First-principles data

Formula	Symmetry	System	Theory	Remark	Result	experimental value
Re4Al11	P-1	Ge_Al (site 2 of 6), 9.09% Ge	HSE06	-	density of states within about 0.4 eV of the Fermi energy 0.034 states/eV per atom	-
AuGaSe2	P42/m	As substituting for Se, 1 in 16	r2SCAN+D4	doubtful: it relaxed to a cell whose proportions differ from the given one's by over 8%	substitution energy E_sub 1.82 eV	-
Ni3Au	I4/mmm	Li substituting for Ni (site 1 of 2), 4.17% Li	PBEsol	-	lattice constant a 3.637 Å; c-axis lattice parameter 7.301 Å; mean distance between the dopant and its 12 nearest neighbours 2.582 Å; change in average atomic volume 0.038 %	-
ScInAl	P-6m2	In_Sc^0, 36-atom cell	optB88-vdW	-	density of states within about 0.4 eV of the Fermi energy 0.464 states/eV per atom	-
A15 niobium-three-tin	-	Ca_Sn, 1 in 8	PBEsol	-	density of states within about 0.4 eV of the Fermi energy 1.109 states/eV per atom	-
RuB	I41md	(110) surface, 9.0 Å film	PET-OMAD-S (machine-learned potential)	-	surface energy γ 3.06 J/m2	-
TaMo2	P4/mmm	-	SevenNet-0 (machine-learned potential)	without LO-TO splitting	highest-frequency Γ mode without LO–TO splitting 149 1/cm	-
RbAgC2	P4/mmm	-	HISS	-	calculated E_g (direct) 4.196 eV	-
LaZrTe3	C2/m	Vac_Te^0 (3-fold site), 30-atom cell	r2SCAN+SOC	-	density of states within about 0.4 eV of the Fermi energy 0.593 states/eV per atom	-
TaNiGa	P-62m	-	PBEsol	-	calculated electronic band gap 0.00 eV	-
BiRuF6	R-3	Sn_Ru, 1 in 4	N12	-	net spin magnetic moment per cell 2 μB; highest spin moment of any atom 0.565 μB	-
neptunium monosulfide	Pm-3m	-	r2SCAN	-	density of states within about 0.4 eV of the Fermi energy 1.237 states/eV per atom; near-E_F spin polarization 92.76 %; highest spin moment of any atom 4.158 μB	NpS (NaCl type, Fm-3m): ordered moment = 0.9 μB (for Np)